crystal  symmetry  case  functional  remark  result
CdTiTeO6  P312  (11-20) surface, 7.7 Å film  MACE-MPA-0+D3(BJ) (machine-learned potential)  -  surface energy 1.25 J/m²
Hf2Nb2WC5  R3m, no. 160  O atom occupying a C lattice site (O_C) (next to 3 Hf and 3 W), 1 in 20  DFT-r2SCAN  -  lattice constant a 3.203 Å; lattice constant c 39.02 Å; mean distance from the doped site to its 6 nearest neighbours 2.379 Å; change in volume per atom 0.455 %
Li2CuSn2  -  (001) slab, about 10 Å thick, with In for the outermost Li  DFT (LDA)  doubtful  density of states within about 0.2 eV of the Fermi level 0.425 states/eV per atom
Ta3Sn  Pm-3n, no. 223  -  vdW-DF3-opt2  -  energy of formation -0.03 eV per atom
Ca2PdCuAl4  Amm2  neutral Ca vacancy (next to 10 Al and 3 Pd), 32-atom cell, from the pure elements  SOGGA11  doubtful: it includes the strain energy of another functional's geometry  defect formation energy 2.01 eV
RhPt2Ge4  C2/m, no. 12  -  vdW-DF2  doubtful: it includes the strain energy of another functional's geometry  energy of formation -0.17 eV per atom
monoclinic gadolinium oxide  C2/m, no. 12  As atom occupying an O lattice site (As_O) (site 3 of 5), 1 in 18  DFT-r2SCAN  -  net spin moment of the cell 85 μB; largest spin moment on one atom 6.785 μB
americium  I4/mmm, no. 139  neutral C interstitial (C_i), 32-atom cell  DFT-PBEsol  -  largest shift of a host atom 0.154 Å